First-principles data

OFR2 predicts that Ir<sub>2</sub>Au (I4/mmm, no. 139) has an average DOS within approximately ±0.2 eV of the Fermi level of 1.068 states/eV per atom and an average electron speed at the Fermi level of 3.766 10⁵ m/s.

r2SCAN predicts that HfSn<sub>2</sub> (Cmcm, no. 63) ((001) biaxial strain, ε = -0.75%) has an average DOS within approximately ±0.2 eV of the Fermi level of 0.324 states/eV per atom, a total energy per atom referenced to zero strain of 1.097 meV per atom and a half-trace of the in-plane stress tensor (compression negative) of -0.960 GPa.

PBEsol gives Ti2MoAl (Ama2) an average DOS within approximately ±0.2 eV of the Fermi level of 1.417 states/eV per atom, a Voigt–Reuss–Hill shear modulus of 37.23 GPa, a Young's modulus (Voigt–Reuss–Hill average) of 103.2 GPa, a polycrystalline Poisson's ratio ν (Hill average) of 0.386, a speed of sound (longitudinal, polycrystalline) of 5.872 km s⁻¹ and a v<sub>t</sub> (polycrystal) of 2.529 km s⁻¹.

LDA (VWN) predicts that Zn<sub>3</sub>Ge (Pm-3m, no. 221) (with the lattice vectors of Cu<sub>3</sub>Ge) has an average DOS within approximately ±0.2 eV of the Fermi level of 0.268 states/eV per atom and an average electron speed at the Fermi level of 14.12 10⁵ m/s.

OFR2 gives MnCoRhSn (Pmmm, no. 47) an average DOS within approximately ±0.2 eV of the Fermi level of 0.384 states/eV per atom, an average electron speed at the Fermi level of 3.431 10⁵ m/s, a spin polarization near the Fermi level of 56.86 % and a largest atomic spin magnetic moment of 3.589 μ_B.

r²SCAN+rVV10 gives Fe<sub>2</sub>CoPtNi<sub>2</sub> (P4mm, no. 99) (biaxially strained by -2.4% in the (110) plane, cell otherwise fixed) an average DOS within approximately ±0.2 eV of the Fermi level of 0.782 states/eV per atom, a spin polarization near the Fermi level of -62.89 %, a largest atomic spin magnetic moment of 2.974 μ_B, a total energy per atom referenced to zero strain of 20.37 meV per atom and a half-trace of the in-plane stress tensor (compression negative) of -12.35 GPa.

r²SCAN-L gives Ti<sub>2</sub>FeIr<sub>2</sub>PdAl<sub>2</sub> (P-4m2, no. 115) an average DOS within approximately ±0.2 eV of the Fermi level of 0.473 states/eV per atom, a spin polarization near the Fermi level of 36.74 % and a largest atomic spin magnetic moment of 1.069 μ_B.

LDA gives Zr2SSe2Te (Pm) (+2.4% uniaxial strain along [001]) an average DOS within approximately ±0.2 eV of the Fermi level of 0.188 states/eV per atom, a total energy per atom referenced to zero strain of 3.847 meV per atom and a uniaxial tensile stress (negative in compression) of 2.265 GPa.

PBEsol gives Hf<sub>2</sub>GaSi<sub>3</sub> (R-3m, no. 166) (with the lattice vectors of Hf<sub>2</sub>GaAl<sub>3</sub>) an average DOS within approximately ±0.2 eV of the Fermi level of 0.560 states/eV per atom, a direction-averaged ω<sub>p</sub> of 5.049 eV, a Drude plasma frequency for light polarized in the basal plane of 5.282 eV, a Drude plasma energy ħω_p along the c axis of 4.547 eV, a ⟨ρλ⟩ (orientational average) of 11.26 10⁻¹⁶ Ω m² and a basal-plane ρλ of 10.40 10⁻¹⁶ Ω m².

PBEsol gives Nb<sub>3</sub>Au (P4/mmm, no. 123) an average DOS within approximately ±0.2 eV of the Fermi level of 0.932 states/eV per atom, an average electron speed at the Fermi level of 3.673 10⁵ m/s, a Voigt–Reuss–Hill shear modulus of 54.16 GPa, a Young's modulus (Voigt–Reuss–Hill average) of 148.5 GPa, a C<sub>11</sub> of 261.4 GPa and a C<sub>12</sub> of 169.1 GPa.

r2SCAN predicts that Y2Ir3Zn (R-3m) has an average DOS within approximately ±0.2 eV of the Fermi level of 0.632 states/eV per atom, a direction-averaged ω<sub>p</sub> of 3.761 eV, a Drude plasma frequency for light polarized in the basal plane of 3.541 eV, a Drude plasma energy ħω_p along the c axis of 4.165 eV, a ⟨ρλ⟩ (orientational average) of 14.47 10⁻¹⁶ Ω m² and a basal-plane ρλ of 15.08 10⁻¹⁶ Ω m².

r2SCAN predicts that Fe<sub>2</sub>GaC (C2/m, no. 12) (remark: not the ground state) has an average DOS within approximately ±0.2 eV of the Fermi level of 0.500 states/eV per atom, an average electron speed at the Fermi level of 2.806 10⁵ m/s, a spin polarization near the Fermi level of -59.44 % and a largest atomic spin magnetic moment of 1.455 μ_B.

r²SCAN+SOC predicts that HgRhF<sub>6</sub> (R-3, no. 148) has an average DOS within approximately ±0.2 eV of the Fermi level of 0.588 states/eV per atom, a largest atomic spin magnetic moment of 0.632 μ_B and a maximum absolute local orbital moment of 0.335 μ_B.

r2SCAN gives NbNi<sub>5</sub> (F-43m, no. 216) (pressure: 2 GPa) an average DOS within approximately ±0.2 eV of the Fermi level of 0.708 states/eV per atom.

SCAN predicts that TaPd (P4/nmm, no. 129) (uniaxial strain ∥ [100]: -0.8%) has an average DOS within approximately ±0.2 eV of the Fermi level of 0.495 states/eV per atom, an average electron speed at the Fermi level of 4.976 10⁵ m/s, a total energy per atom referenced to zero strain of 0.363 meV per atom and a uniaxial tensile stress (negative in compression) of -0.739 GPa.

HSE06 predicts that Sc<sub>3</sub>MgGa<sub>2</sub> (P4/mmm, no. 123) (with the lattice vectors of Sc<sub>3</sub>ZnGa<sub>2</sub>) has an average DOS within approximately ±0.2 eV of the Fermi level of 0.393 states/eV per atom.

LDA gives Ti<sub>5</sub>VC<sub>3</sub> (P31m, no. 157) an average DOS within approximately ±0.2 eV of the Fermi level of 1.066 states/eV per atom.

r²SCAN+rVV10 gives CuAsS (Pmn2<sub>1</sub>, no. 31) an average DOS within approximately ±0.2 eV of the Fermi level of 0.330 states/eV per atom.

TPSS gives Hf<sub>3</sub>TaCN<sub>3</sub> (P3m1, no. 156) an average DOS within approximately ±0.2 eV of the Fermi level of 0.235 states/eV per atom.

revTPSS gives rammelsbergite (NiAs<sub>2</sub>) an average DOS within approximately ±0.2 eV of the Fermi level of 0.409 states/eV per atom.

TM gives NbRuSi (I4mm, no. 107) an average DOS within approximately ±0.2 eV of the Fermi level of 0.619 states/eV per atom and an average electron speed at the Fermi level of 3.807 10⁵ m/s.

HSE12s predicts that PtAu3 (P4/mmm) (on the lattice of NiAu3) has an average DOS within approximately ±0.2 eV of the Fermi level of 0.244 states/eV per atom and an average electron speed at the Fermi level of 11.19 10⁵ m/s.

r²SCAN+rVV10 predicts that NiCuIn<sub>4</sub> (P4/mmm, no. 123) (with the lattice vectors of NiAuIn<sub>4</sub>) has an average DOS within approximately ±0.2 eV of the Fermi level of 0.361 states/eV per atom.

r2SCAN gives CaLaIn<sub>4</sub> (Imm2, no. 44) an average DOS within approximately ±0.2 eV of the Fermi level of 0.509 states/eV per atom.